compound	space group	method	remark	result
Ba3Er2Cu2PtO10	#12	r²SCAN	4f levels left out; 4f moments left out	bandgap pressure coefficient α_P 2.0 meV/GPa; calculated dE_g/d ln V -0.24 eV; calculated logarithmic volume derivative of the minimum direct bandgap -0.09 eV; d ln μ/d ln V of the magnetic moment μ 0.06; modulus of hydrostatic compression 118 GPa
Ca2Pd3Si5	Ibam	r²SCAN	-	ε_2^inter(3 eV) 10; ε_2^inter(5 eV) 7.9
Hf3Zr3AuSb2	P-62m	r²SCAN	-	⟨q_Bader⟩(Hf) 1.09 e; ⟨q_Bader⟩(Zr) 1.03 e; ⟨q_Bader⟩(Au) -2.59 e; ⟨q_Bader⟩(Sb) -1.88 e
Ba2Cu3AuSb4	#115	r²SCAN	-	reflectivity at 450 nm 49 %; reflectivity at 550 nm 46 %; reflectivity at 633 nm 38 %; reflectivity at 650 nm 37 %